DFT results

| Formula | Symmetry | Functional | Formation energy from the elements [eV per atom] |
|---|---|---|---|
| Ti3Nb2W2N7 | P3m1 | r2SCAN meta-GGA | -1.25 |